{"compound": "Sc2Pd5Zn", "space_group": "Pbam", "method": "r²SCAN", "average net Bader charge per Sc atom [e]": 1.64, "average net Bader charge per Pd atom [e]": -0.70, "average net Bader charge per Zn atom [e]": 0.21}
{"compound": "TlCoInCl6", "space_group": "C2", "method": "r²SCAN+U+rVV10", "average net Bader charge per Tl atom [e]": 0.80, "average net Bader charge per Co atom [e]": 1.28, "average net Bader charge per In atom [e]": 1.75, "average net Bader charge per Cl atom [e]": -0.64}
{"compound": "BaCuCrSe3", "space_group": "P21/m", "method": "r²SCAN", "average net Bader charge per Ba atom [e]": 1.43, "average net Bader charge per Cu atom [e]": 0.32, "average net Bader charge per Cr atom [e]": 1.28, "average net Bader charge per Se atom [e]": -1.01}
{"compound": "Sc3ZrPt12", "space_group": "P4/mmm", "method": "r²SCAN", "average net Bader charge per Sc atom [e]": 1.72, "average net Bader charge per Zr atom [e]": 1.95, "average net Bader charge per Pt atom [e]": -0.59}
{"compound": "W5RuIr6", "space_group": "Immm", "method": "r²SCAN", "average net Bader charge per W atom [e]": 0.97, "average net Bader charge per Ru atom [e]": 0.01, "average net Bader charge per Ir atom [e]": -0.81}
{"compound": "PdAgZn6", "space_group": "P-6m2", "method": "r²SCAN", "average net Bader charge per Pd atom [e]": -0.66, "average net Bader charge per Ag atom [e]": -0.39, "average net Bader charge per Zn atom [e]": 0.18}
{"compound": "C11H13N2O5PZn", "space_group": "P21", "method": "r²SCAN+rVV10", "average net Bader charge per N atom [e]": -1.25, "average net Bader charge per H atom [e]": 0.15, "average net Bader charge per Zn atom [e]": 1.39, "average net Bader charge per C atom [e]": 0.24, "average net Bader charge per P atom [e]": 3.67, "average net Bader charge per O atom [e]": -1.42}
{"compound": "Ca2Ni3AlSi4", "space_group": "P-4m2", "method": "r²SCAN", "average net Bader charge per Ca atom [e]": 1.36, "average net Bader charge per Ni atom [e]": -0.77, "average net Bader charge per Al atom [e]": 1.84, "average net Bader charge per Si atom [e]": -0.56}